Calculated properties

Crystal, System, Method, Remark, Result
subsurface F interstitial at the Si-terminated (112) surface of tetragonal MoSi2, "most favorable subsurface site in the top 2.15 Å for the most weakly adsorbed atom at a coverage of 9.7 F atoms per nm² (8 per supercell), the rest left on the surface", rev-vdW-DF2, -, height h of F above the top atoms of the bare surface -2.31 Å; minimum F–Si interatomic distance 1.76 Å; minimum F–Mo interatomic distance 2.15 Å; distance from F to its nearest F neighbor in the adlayer 4.01 Å; Bader charge on F -0.94 e
transition state of fluorine in-diffusion at the (111) surface of molybdenum, "between the most favorable on-surface site and the most favorable site in the first 2.15 Å below the surface, 1.9 F atoms/nm²", rev-vdW-DF2, -, height h of F above the top atoms of the bare surface -0.93 Å; minimum F–Mo interatomic distance 1.99 Å; Bader charge on F -0.76 e
interstitially dissolved F in the subsurface region of CoAl(110) terminated by Al and Co, "most favorable subsurface site in the 2.15–4.3 Å depth range for the most weakly adsorbed atom at a coverage of 10.3 F atoms per nm² (7 per supercell), the rest left on the surface", rev-vdW-DF2, -, height h of F above the top atoms of the bare surface -2.31 Å; minimum F–Co interatomic distance 1.91 Å; minimum F–Al interatomic distance 1.93 Å; distance from F to its nearest F neighbor in the adlayer 4.20 Å; Bader charge on F -0.99 e
atomic fluorine occupying a subsurface interstice of the stepped Rh(211) facet, "most favorable subsurface site in the top 2.15 Å for the most weakly adsorbed atom at a coverage of 5.6 F atoms per nm² (4 per supercell), the rest left on the surface", rev-vdW-DF2, "metastable, as a structure with a displaced host atom lies lower", height h of F above the top atoms of the bare surface -1.93 Å; minimum F–Rh interatomic distance 2.04 Å; distance from F to its nearest F neighbor in the adlayer 4.71 Å; Bader charge on F -0.63 e